First-principles data

Within B2GP-PLYP-D3(BJ)//ωB97X-D3(BJ), the Cl⁻/SbCl<sub>3</sub>(py) DEA channel (gas phase, SbCl<sub>2</sub>(py) as the neutral fragment) (py: pyridine) (remark: not checked against measurements) is found to have a thermochemical threshold at 0 K of -0.07 eV.
Si on Hf's site next to Si on Hf's site in HfZrO4 (space group Pc) (polar orthorhombic phase, Hf and Zr in alternate (001) planes, charge +1, spin 1/2, about C1 symmetry, nucleus: O with 1 Si at 1.65 Å and 2 Zr at 2.18 to 2.34 Å, 2.56 Å from the atom with the most spin) was studied in PBEsol on HSE06 geometries (remark: a lower, rearranged state exists), where its isotropic ¹⁷O hyperfine constant A<sub>iso</sub> equals -13.1 MHz, its anisotropic ¹⁷O hyperfine coupling constant b (A∥ = a + 2b) equals -13.2 MHz, its oxygen-17 quadrupole coupling constant (QCC) equals -3.65 MHz and its N↑ − N↓ in the atom's Voronoi cell equals 0.082 electrons.